Simulation summary

Sc₆As₂SeS [Pm] was studied in r²SCAN, where its theoretical density equals 4.175 g/cm³, its mean NN distance equals 2.634 angstrom, its cell parameter a equals 7.453 angstrom, its unit-cell edge length b equals 3.721 angstrom, its c-axis lattice parameter equals 7.653 angstrom and its interaxial angle β in the conventional cell equals 96.08 deg.
CuAgHgSiS₄ [I4̄] was studied in r²SCAN, where its theoretical density equals 5.300 g/cm³, its mean NN distance equals 2.267 angstrom, its cell parameter a equals 5.576 angstrom, its c-axis lattice parameter equals 10.65 angstrom, its mean bond length at the Ag site for 4-fold coordination equals 2.529 angstrom and its mean bond length at the Cu site for 4-fold coordination equals 2.294 angstrom.
Within r²SCAN, Mg₆Si₂SO [C2/m] is found to have a theoretical density of 2.338 g/cm³, a mean NN distance of 2.282 angstrom, a cell parameter a of 10.89 angstrom, a unit-cell edge length b of 6.026 angstrom, a c-axis lattice parameter of 6.425 angstrom and an interaxial angle β in the conventional cell of 122.6 deg.
Ni₈ZnHg₅Ge₂ [Amm2] was studied in r²SCAN, where its theoretical density equals 12.28 g/cm³, its mean NN distance equals 2.550 angstrom, its cell parameter a equals 6.125 angstrom, its unit-cell edge length b equals 6.191 angstrom, its c-axis lattice parameter equals 12.00 angstrom and its mean bond length at the Zn site for 12-fold coordination equals 2.735 angstrom.
IrNi₃Pd₂ [Amm2] was studied in r²SCAN, where its theoretical density equals 12.36 g/cm³, its mean NN distance equals 2.541 angstrom, its cell parameter a equals 4.371 angstrom, its unit-cell edge length b equals 2.649 angstrom, its c-axis lattice parameter equals 13.49 angstrom and its mean bond length at the Ni site for 12-fold coordination equals 2.634 angstrom.
MnCuO₂ [I4₁22] was studied in r²SCAN, where its theoretical density equals 5.546 g/cm³, its mean NN distance equals 1.934 angstrom, its cell parameter a equals 4.160 angstrom, its c-axis lattice parameter equals 10.41 angstrom, its mean bond length at the Cu site for 4-fold coordination equals 2.032 angstrom and its mean bond length at the Mn site for 4-fold coordination equals 1.902 angstrom. Experiment gives MnCuO2 (crednerite, C2/m) a density of 5380 kg/m³, or 5.38 g/cm³.
Within r²SCAN, Mg5Ta4 [I4/mmm] is found to have a theoretical density of 7.909 g/cm³, a mean NN distance of 2.835 angstrom, a cell parameter a of 10.11 angstrom, a c-axis lattice parameter of 3.472 angstrom and a mean bond length at the Ta site for 12-fold coordination of 3.034 angstrom.
Within r2SCAN+rVV10, TiVMn₂S₈ [P1̄] is found to have a theoretical density of 3.515 g/cm³, a mean NN distance of 2.354 angstrom, a cell parameter a of 6.544 angstrom, a unit-cell edge length b of 6.581 angstrom, a c-axis lattice parameter of 6.691 angstrom and a mean bond length at the Ti site for 6-fold coordination of 2.408 angstrom.